compound, space group, case, method, remark, result
Bi2NiZr3Hf3, "P-62m, no. 189", -, DFT-r2SCAN, -, Bi-site Vzz 0.11 ×10²¹ V/m²; EFG asymmetry parameter η at the Bi site 0.00; unsigned quadrupole coupling constant (QCC) of Bi 1.08 MHz; highest ν_NQR(Bi) 0.180 MHz
In4RuCa, "Pmma, no. 51", -, DFT-r2SCAN, -, DOS at the Fermi level 0.58 per eV per atom
AlRu2P, "Cmcm, no. 63", -, DFT-r2SCAN, -, mean atoms-in-molecules (AIM) charge on Ru -0.87 e; mean atoms-in-molecules (AIM) charge on Al 1.98 e; mean atoms-in-molecules (AIM) charge on P -0.23 e
AlIr4Sc2Si3, "P-4m2, no. 115", Ir-193 Mossbauer data, DFT-r2SCAN, -, mean isomer shift δ with respect to metallic iridium 0.86 mm/s
cubic antiperovskite AlLa3N, -, -, r2SCAN+rVV10, -, imaginary part of the interband dielectric function at 3 eV 7.3; imaginary part of the interband dielectric function at 5 eV 8.2
WMo5Al2, P-4m2, -, DFT-r2SCAN, "metallic, and in good metals electrons carry most of the heat", electronic contribution to the thermal conductivity at 300 K (Wiedemann–Franz law) 32 W m⁻¹ K⁻¹; Pugh's ductility index (B/G) 1.81; compressional wave velocity 6.54 km s⁻¹; shear-wave speed cs 3.69 km s⁻¹; average acoustic velocity 4.10 km s⁻¹; characteristic Debye temperature Θ 494 K; minimum lattice thermal conductivity 1.3 W m⁻¹ K⁻¹
Zr5Si2As, "I4/mcm, no. 140", -, DFT-r2SCAN, -, imaginary part of the interband dielectric function at 3 eV 14; imaginary part of the interband dielectric function at 5 eV 12
AgRh2NiSc4, "R-3m, no. 166", -, DFT-r2SCAN, -, bulk modulus B0 123 GPa
C12H18, "P-1, no. 2", -, r2SCAN+rVV10 shifted to the HSE06 gap, -, RI (long-wavelength limit) 1.74; high-frequency relative permittivity 3.02; refractive index at 589 nm 1.78; Δn (long-wavelength limit) 0.255; birefringence at a wavelength of 589 nm 0.291; νd 27
Au3Ir3La8N, "R-3m, no. 166", -, DFT-r2SCAN, -, V/N 28.8 Å3/atom
Rb5ScO4, Pmmn, -, DFT-r2SCAN, -, V/N 23.6 Å3/atom
PtRh2Ru, "I-4m2, no. 119", -, DFT-r2SCAN, -, imaginary part of the interband dielectric function at 3 eV 17; imaginary part of the interband dielectric function at 5 eV 3.7